Simulation summary

CrInTe4 [C2/m] by r2SCAN+rVV10 -> stiffness coefficient c11 69.1 GPa, stiffness coefficient c12 29.9 GPa, stiffness coefficient c13 37.0 GPa, stiffness coefficient c22 70.7 GPa, stiffness coefficient c23 44.6 GPa, stiffness coefficient c33 67.6 GPa
Mn2Al9 [P21/c] by r²SCAN -> stiffness coefficient c11 147 GPa, stiffness coefficient c12 33.7 GPa, stiffness coefficient c13 38.8 GPa, stiffness coefficient c22 163 GPa, stiffness coefficient c23 59.7 GPa, stiffness coefficient c33 110 GPa
C6H18N2O6S2Zn [C2/c] by r2SCAN+rVV10 -> stiffness coefficient c44 11.4 GPa, stiffness coefficient c55 8.6 GPa, stiffness coefficient c66 4.9 GPa, stiffness coefficient c15 -0.1 GPa, stiffness coefficient c25 1.7 GPa, stiffness coefficient c35 9.3 GPa
In4Ag2Sr3 [C2/m] by r²SCAN -> stiffness coefficient c44 29.5 GPa, stiffness coefficient c55 23.3 GPa, stiffness coefficient c66 26.2 GPa, stiffness coefficient c15 -6.7 GPa, stiffness coefficient c25 -4.7 GPa, stiffness coefficient c35 -11.4 GPa